Calculated properties

MnAuZn2 [I-4m2] by HSE12s → net spin moment 1.11 μB/atom